DFT results

barium vanadium oxide (BaV<sub>4</sub>O<sub>9</sub>) (P2/c)
functional: r2SCAN+U
maximum phonon frequency: 1005 cm^-1
highest long-wavelength LO phonon frequency ω<sub>LO</sub>: 1000 cm^-1
average phonon frequency ⟨ω⟩: 385 cm^-1
Debye characteristic temperature from the first moment of the phonon spectrum: 738 K
largest phonon band gap: 180 cm^-1
E<sub>ZPE</sub>: 71.5 meV per atom

niobium dioxide (P-1)
functional: r²SCAN
remark: may be too low, without LO-TO splitting
maximum phonon frequency: 720 cm^-1

barium niobium oxide (Ba<sub>4</sub>Nb<sub>14</sub>O<sub>23</sub>) (Cmmm)
functional: r²SCAN
remark: has imaginary modes; may be too low, without LO-TO splitting
maximum phonon frequency: 701 cm^-1

Li<sub>2</sub>U<sub>3</sub>O<sub>15</sub>P<sub>2</sub> (I4<sub>1</sub>/amd)
functional: r²SCAN
maximum phonon frequency: 1117 cm^-1
average phonon frequency ⟨ω⟩: 417 cm^-1
Debye characteristic temperature from the first moment of the phonon spectrum: 800 K
largest phonon band gap: 175 cm^-1
E<sub>ZPE</sub>: 77.6 meV per atom
mass-specific isochoric heat capacity at 298 K: 0.379 kJ/(kg K)

Bi(SeO3)Cl (P212121)
functional: r²SCAN
maximum phonon frequency: 809 cm^-1
highest long-wavelength LO phonon frequency ω<sub>LO</sub>: 809 cm^-1
average phonon frequency ⟨ω⟩: 285 cm^-1
Debye characteristic temperature from the first moment of the phonon spectrum: 547 K
largest phonon band gap: 125 cm^-1
E<sub>ZPE</sub>: 53.1 meV per atom

AlInCu<sub>2</sub>Se<sub>2</sub>S<sub>2</sub> (C2)
functional: r²SCAN
maximum phonon frequency: 431 cm^-1
highest long-wavelength LO phonon frequency ω<sub>LO</sub>: 431 cm^-1
average phonon frequency ⟨ω⟩: 189 cm^-1
Debye characteristic temperature from the first moment of the phonon spectrum: 363 K
largest phonon band gap: 37 cm^-1
E<sub>ZPE</sub>: 35.2 meV per atom

Ag4SnP10 (R3m)
functional: r²SCAN
remark: may be too low, without LO-TO splitting
maximum phonon frequency: 490 cm^-1

strontium indium phosphide (Sr<sub>3</sub>InP<sub>3</sub>) (Pnma)
functional: r2SCAN+rVV10
maximum phonon frequency: 317 cm^-1
highest long-wavelength LO phonon frequency ω<sub>LO</sub>: 317 cm^-1
average phonon frequency ⟨ω⟩: 162 cm^-1
Debye characteristic temperature from the first moment of the phonon spectrum: 310 K
largest phonon band gap: 15 cm^-1
E<sub>ZPE</sub>: 30.1 meV per atom

sodium octafluoroprotactinate(V) (I4/mmm)
functional: r²SCAN
maximum phonon frequency: 543 cm^-1
average phonon frequency ⟨ω⟩: 244 cm^-1
Debye characteristic temperature from the first moment of the phonon spectrum: 467 K
largest phonon band gap: 15 cm^-1
E<sub>ZPE</sub>: 45.3 meV per atom
mass-specific isochoric heat capacity at 298 K: 0.580 kJ/(kg K)

LaHf2F11 (Ibam)
functional: r²SCAN
maximum phonon frequency: 654 cm^-1
highest long-wavelength LO phonon frequency ω<sub>LO</sub>: 654 cm^-1
average phonon frequency ⟨ω⟩: 264 cm^-1
Debye characteristic temperature from the first moment of the phonon spectrum: 507 K
largest phonon band gap: 73 cm^-1
E<sub>ZPE</sub>: 49.1 meV per atom

GaSiTe<sub>3</sub> (P-31m)
functional: r2SCAN+rVV10
maximum phonon frequency: 489 cm^-1
average phonon frequency ⟨ω⟩: 148 cm^-1
Debye characteristic temperature from the first moment of the phonon spectrum: 283 K
largest phonon band gap: 116 cm^-1
E<sub>ZPE</sub>: 27.5 meV per atom
mass-specific isochoric heat capacity at 298 K: 0.244 kJ/(kg K)

barium selenite (P2<sub>1</sub>/m)
functional: r²SCAN
maximum phonon frequency: 814 cm^-1
highest long-wavelength LO phonon frequency ω<sub>LO</sub>: 814 cm^-1
average phonon frequency ⟨ω⟩: 306 cm^-1
Debye characteristic temperature from the first moment of the phonon spectrum: 588 K
largest phonon band gap: 233 cm^-1
E<sub>ZPE</sub>: 57.0 meV per atom

AlPTe<sub>4</sub> (P-42c)
functional: r2SCAN+rVV10
maximum phonon frequency: 382 cm^-1
average phonon frequency ⟨ω⟩: 158 cm^-1
Debye characteristic temperature from the first moment of the phonon spectrum: 302 K
largest phonon band gap: 108 cm^-1
E<sub>ZPE</sub>: 29.3 meV per atom
mass-specific isochoric heat capacity at 298 K: 0.245 kJ/(kg K)

ZrS2 (R-3m)
functional: r2SCAN+rVV10
maximum phonon frequency: 353 cm^-1
average phonon frequency ⟨ω⟩: 219 cm^-1
Debye characteristic temperature from the first moment of the phonon spectrum: 420 K
largest phonon band gap: 0 cm^-1
E<sub>ZPE</sub>: 40.7 meV per atom
mass-specific isochoric heat capacity at 298 K: 0.434 kJ/(kg K)

PdSrAsO<sub>6</sub> (P312)
functional: r²SCAN
remark: may be too low, without LO-TO splitting
maximum phonon frequency: 694 cm^-1

CdSiAsP (Cc)
functional: r²SCAN
maximum phonon frequency: 490 cm^-1
highest long-wavelength LO phonon frequency ω<sub>LO</sub>: 490 cm^-1
average phonon frequency ⟨ω⟩: 229 cm^-1
Debye characteristic temperature from the first moment of the phonon spectrum: 440 K
largest phonon band gap: 70 cm^-1
E<sub>ZPE</sub>: 42.7 meV per atom